DFT results

We ran HSE06 on a-type KCuF3 (space group I4/mcm) and found that its calculated Eg (direct) is 4.60 eV and its density is 3.83 g cm⁻³.